Simulation summary

Formula; Symmetry; System; Method; Remark; Bulk modulus B_0 [GPa]; experiment
Li₂O₆PTa; R3̄; -; PET-OMat-S (machine-learned potential); -; 181; -
gallium monophosphide; R3̄m; -; DFT (PBE); -; 69; GaP (F-43m): bulk modulus = 89.3 GPa
chalcopyrite lithium aluminum ditelluride; -; -; DFT (PBEsol); -; 30; -
Li₆S₈SnW; P4̄2m; lattice parameters set to Li₆GeWS₈ values; PET-MAD-S 1.6 (machine-learned potential); -; 11; -
MgOTe; R3; -; MACE-MPA-0 (machine-learned potential); -; 54; -
ordered PbS₀.₅Se₀.₅; R3̄m; -; DFT (r2SCAN); -; 55; -
InGa2AlS6; Cm; -; MACE-MPA-0+D3(BJ) (machine-learned potential); -; 73; -
Fe₅Ni₄Pt₃; Pm; -; EAM (force field); -; 181; -
HfPtSe₄; P2/m; -; MACE-MPA-0+D3(BJ) (machine-learned potential); -; 42; -
AsMg₂RbSe; I4̄m2; -; MACE-MPA-0 (machine-learned potential); -; 31; -
S₂SeTeZn₄; P1; ordering with P1 symmetry, 58% of pairs unlike; Stillinger-Weber (force field); -; 85; -
CdHg₅Se₆; Pm; -; DFT (PBE); -; 43; -
Nb₂S₅; C2; -; MACE-MPA-0 (machine-learned potential); doubtful: the cell is unstable against strain in DFT; 16; -
In2GaAlSe6; P-6m2; -; MACE-MPA-0 (machine-learned potential); -; 58; -
Al₃AsP₂; P3m1; -; PBEsol+D3(BJ)-ATM; -; 86; -
AsEuPPd₂; P4mm; -; SevenNet-l3i5 (machine-learned potential); -; 105; -
Co₃Fe₅NiPt; Amm2; -; PET-OMat-S (machine-learned potential); -; 155; -
Cl₄CuK₂; P4/mmm; -; PET-OMat-S+D3(BJ) (machine-learned potential); not the ground state; 15; -
ordered Si₀.₅Ge₀.₅; P6₃/mmc; -; DFT (PBE); -; 71; -
Tl2LiInCl6; P4/mmm; -; DFT (PBEsol); -; 26; -
Ge₂O₆TiZr; R3m; -; SevenNet-0 (machine-learned potential); -; 90; -
AlGaNP; R3m; -; PBEsol+D3(BJ); -; 115; -
AgCu₃Pt₂; Pm; -; EAM (force field); -; 143; -
ordered RbBr₀.₇₅Cl₀.₂₅; Pm3̄m; -; PET-OMAD-S (machine-learned potential); -; 15; -